First-principles data

When HF adsorbed on hydroxylated MgO(111), with 13.1 bridging OH per nm² (coverage 1.09 per nm², reacted: split into F (on Mg) and OH2 (with OH from the surface, unbound), 1 F-H bond opened) is calculated with RPBE-D3//r2SCAN+rVV10 (remark: not checked against measurements; other products may be lower), the energy change on reactive adsorption of the gas-phase molecule (negative if exothermic) is -1.42 eV.